First-principles data

PBE gives Ni substituting for Co (next to 12 Co) in Co3Cu (space group P-6m2) (16.7% Ni) a density of states N(E) averaged over approximately E$_F$ ± 0.4 eV of 1.025 states/eV per atom, a spin polarisation in the vicinity of the Fermi level of -65.79 %, a cell spin magnetic moment of 8.87 μB and a largest local spin magnetic moment μ$_{spin}$ of 1.692 μB. PBEsol gives Ge substituting for Ga (next to 1 As, 3 In and 3 Li) in Li2InGa2As (space group P3m1) (1 in 12) a density of states N(E) averaged over approximately E$_F$ ± 0.4 eV of 0.277 states/eV per atom. PBEsol predicts that a C$_{\mathrm{i}}^{0}$ center in Sc$_4$C$_3$N (space group Pm$\bar{3}$m) (supercell size: 32 atoms) has a density of states N(E) averaged over approximately E$_F$ ± 0.4 eV of 0.498 states/eV per atom. PBEsol predicts that a Ni$_{\mathrm{Co}}$ center in Be$_2$MnCo (space group Fm$\bar{3}$m) (1/8 substitution) has a density of states N(E) averaged over approximately E$_F$ ± 0.4 eV of 0.408 states/eV per atom, a spin polarisation in the vicinity of the Fermi level of -31.61 %, a cell spin magnetic moment of 24.05 μB and a largest local spin magnetic moment μ$_{spin}$ of 2.465 μB. r2SCAN+rVV10 gives a Zr$_{\mathrm{Ca}}$ center in C15 CaAl$_2$ (25% Zr-doped) a density of states N(E) averaged over approximately E$_F$ ± 0.4 eV of 0.421 states/eV per atom. r2SCAN+SOC predicts that Al$_2$In$_2$PAs$_2$Sb (space group Cmmm) has a density of states N(E) averaged over approximately E$_F$ ± 0.4 eV of 0.388 states/eV per atom. PBE gives a V$_{\mathrm{Al}}^{0}$ center (next to 8 Al and 4 Mg) in MgAl$_2$ (space group Cmcm) (supercell size: 36 atoms) a density of states N(E) averaged over approximately E$_F$ ± 0.4 eV of 0.440 states/eV per atom. PBEsol predicts that VCoSi (space group Pnma) has a density of states N(E) averaged over approximately E$_F$ ± 0.4 eV of 0.750 states/eV per atom. PW91 predicts that Ti$_4$Al$_3$Si$_4$Ge (space group C2) has a density of states N(E) averaged over approximately E$_F$ ± 0.4 eV of 0.662 states/eV per atom and a mixing energy relative to TiSiGe and TiAlSi in the Fdd2 structure of -12.68 meV per atom. PBEsol gives a Si$_{\mathrm{Al}}^{0}$ center in SrAl$_2$Si$_2$ (space group P$\bar{3}$m1) (supercell size: 30 atoms) a density of states N(E) averaged over approximately E$_F$ ± 0.4 eV of 0.173 states/eV per atom. AM05 gives fluorite-type Al2Cu (space group Fm-3m) a density of states N(E) averaged over approximately E$_F$ ± 0.4 eV of 0.275 states/eV per atom. PBEsol gives a C$_{\mathrm{N}}$ center (site 4 of 5) in Ta$_2$CrV$_2$N$_5$ (space group P3m1) (20% C-doped) a density of states N(E) averaged over approximately E$_F$ ± 0.4 eV of 0.418 states/eV per atom. TPSS gives a B$_{\mathrm{i}}^{0}$ center in hexagonal close-packed Pd (supercell size: 36 atoms) (remark: doubtful) a density of states N(E) averaged over approximately E$_F$ ± 0.4 eV of 1.491 states/eV per atom. PBE gives CuS (space group Cmcm) a density of states N(E) averaged over approximately E$_F$ ± 0.4 eV of 0.297 states/eV per atom. WC predicts that Fe$_2$CuPdN (space group P4/mmm) has a density of states N(E) averaged over approximately E$_F$ ± 0.4 eV of 0.773 states/eV per atom, a spin polarisation in the vicinity of the Fermi level of -66.80 % and a largest local spin magnetic moment μ$_{spin}$ of 2.513 μB. GFN1-xTB (tight binding) gives a neutral S vacancy (site 5 of 7) in TaW3S7Se (space group P3m1) (36-atom cell) a density of states N(E) averaged over approximately E$_F$ ± 0.4 eV of 0.278 states/eV per atom.